DFT results

## BeZn2Se3 (P3m1)
r²SCAN results
computed energy gap: 2.48 eV

## Ti3Zn2In (P4/mmm)
r²SCAN results
DOS within ~0.2 eV of E_F: 1.007 states/eV per atom

## BaNi2P2 (I4/mmm), (001) plane strained biaxially by +1.2%
GGA-PBEsol results
relative change in the (001) interplanar spacing: -1.433 %

## Ca2HfOS3 (Immm)
GGA-PBEsol results
lowest Γ-point phonon frequency excluding acoustic modes (imaginary reported as negative): -152.6 cm^-1
relative permittivity ε_r (electronic contribution, averaged over directions): 6.483
static refractive index n(0) averaged over directions: 2.546

## ordered Ga2Te1.5Se1.5 (P1)
GGA-PBEsol results
E_form: -0.41 eV/atom

## Rb2TiBrCl5 (I4mm)
r²SCAN results
remark: doubtful
conduction-band effective mass: 2.56 m_e

## CdY2O4 (Cmcm)
GGA-PBEsol results
computed energy gap: 2.83 eV

## Nb3WO8 (Pm-3m), [111] axis strained uniaxially by +1.6%
r2SCAN-L results
DOS within ~0.4 eV of E_F: 1.157 states/eV per atom
E_strain: 1.042 meV per atom
stress along the uniaxial loading direction (positive for tension): 2.461 GPa

## NbNi6Al (P-6m2)
HSE results
DOS within ~0.2 eV of E_F: 0.205 states/eV per atom

## C15 NbCo2 (Fd-3m), (001) plane strained biaxially by +1%
HSE results
lowest Γ-point phonon frequency excluding acoustic modes (imaginary reported as negative): -96.90 cm^-1

## h-boron nitride, [11-20] axis strained uniaxially by -0.5%
r2SCAN+rVV10 results
E_strain: 0.654 meV per atom
stress along the uniaxial loading direction (positive for tension): -4.490 GPa

## BeMgSn2Sb4 (I-42m)
PET-OMat-S+D3(BJ) (machine-learned potential) results
remark: without LO-TO splitting
top zone-centre optical mode: 492 cm^-1

## Ti2NbMg (P4/mmm)
optB88-vdW results
DOS within ~0.2 eV of E_F: 1.311 states/eV per atom
mean Fermi speed: 2.559 10⁵ m/s

## ordered Cd0.2Hg0.8Se (I-4)
GGA-PBEsol results
c44: 22.03 GPa
Poisson's ratio ν_H in the Hill approximation: 0.372
isotropic aggregate V_P: 3.057 km/s
speed of sound (shear waves, polycrystal): 1.381 km/s
Debye temperature (elastic): 151.4 K

## SrBi2ZrO6 (R3), at 2 GPa
r²SCAN results
(V − V_0)/V_0: -2.865 %

## Ti4WIn3 (P4/mmm)
TPSS results
remark: doubtful: it includes the strain energy of another functional's geometry
E_form: -0.16 eV/atom